monoclinic gallia, complex of an interstitial Li atom and a C atom occupying an O lattice site (Liᵢ–C_O), charge +1, on the O site with 3 Ga at 1.84 to 1.94 Å, atom: C with 1 O at 1.60 Å and 3 Ga at 1.93 to 1.98 Å, part of the defect; r²SCAN ΔSCF (remark: such values missed their lab check); initial-state part of the C 1s shift (relative to interstitial C at charge +4) -6.93 eV